When CH$_3$CH$_2$I* → CH$_3$CHI* + H* on Mo(110) already carrying 4.5 × 10¹⁴ N(CH$_3$)$_2$/cm² (1.12 nm² cell) is calculated with optB88-vdW//rev-vdW-DF2 (remark: the same calculation in rev-vdW-DF2 missed its lab check on clean surfaces' barriers; the layer rearranges into a higher form than its reference, and a lower one may exist; the clean surface's value is doubtful; a reactant or product has no intact minimum; further bonds break past the saddle), the transition-state energy relative to that on the clean surface, both referenced to the gas phase is 2.28 eV.

When the reaction Rh(EtCp)(cod)* + O* → Rh(cyclo[CH2CH2CHCHCH2CHCHCH])(EtCp)* + OH* on Rh(111) precovered with 7.6 O per nm² (1.57 nm² cell, cod: 1,5-cyclooctadiene) is calculated with optB88-vdW//rev-vdW-DF2 (remark: the same calculation in rev-vdW-DF2 missed its lab check on clean surfaces' barriers; the layer has a lower arrangement that the search missed; the layer rearranges into a higher form than its reference, and a lower one may exist; the search may have missed a lower arrangement of the layer; it binds differently on the clean surface; the clean surface's cell may differ in width), the transition-state energy relative to that on the clean surface, both referenced to the gas phase is 0.34 eV.

When the reaction RuCp2* → Ru(cyclo[CCHCHCHCH])(Cp)* + H* on Ru(10-15) precovered with 8.9 O per nm² (1.69 nm² cell) is calculated with optB88-vdW//rev-vdW-DF2 (remark: the same calculation in rev-vdW-DF2 missed its lab check on clean surfaces' barriers; the layer has a lower arrangement that the search missed; the layer rearranges into a higher form than its reference, and a lower one may exist; the search may have missed a lower arrangement of the layer; it binds differently on the clean surface), the transition-state energy relative to that on the clean surface, both referenced to the gas phase is 1.84 eV.

When CH$_3$CH$_2$I(ads) → CH$_2$CH$_2$I(ads) + H(ads) on Ir(111) with 1.9 nm⁻² of preadsorbed hexafluoroacetylacetonate (1.61 nm² cell, hfac: hexafluoroacetylacetonate) is calculated with optB88-vdW//rev-vdW-DF2 (remark: the same calculation in rev-vdW-DF2 missed its lab check on clean surfaces' barriers; the clean surface's cell may differ in width), the transition-state energy relative to that on the clean surface, both referenced to the gas phase is 0.42 eV.